Calculated properties

[r2SCAN] TiNbRu4Al2 in P4/mmm, neutral Ti-on-Al antisite (site 2 of 2), 32-atom cell: average outward displacement of the defect's nearest neighbors = -0.016 Å, maximum atomic displacement in the host lattice = 0.037 Å
[PBE] Ge3Sn in P3m1, neutral tin monovacancy (V_Sn) (site 2 of 2), 32-atom cell: average outward displacement of the defect's nearest neighbors = -0.533 Å, maximum atomic displacement in the host lattice = 0.598 Å